First-principles data

Formula	Space group	System	Theory	Remark	Result
orthorhombic NbCrP (001)	Pnma, orthorhombic	film thickness 3.7 Å	GGA-PBE	doubtful: differences from other cells or methods may come from unequal k-meshes, smearings or other settings	spin polarization near the Fermi level -20.00 %
Zn4TeSe3	P-43m	-	GGA-PBEsol	-	formation energy from the elements -0.6 eV atom⁻¹